{"compound": "2×1-reconstructed Ge(001), otherwise Cl-terminated", "system": "reaction BCl3(g) → BCl2* + Cl* (dissociative adsorption) at the two atoms of one dimer (bare Ge and bare Ge), 2.56 nm² slab cell", "method": "r2SCAN+rVV10", "length of the new B-Ge bond in the product [Å]": 2.07, "length of the new Cl-Ge bond in the product [Å]": 2.17}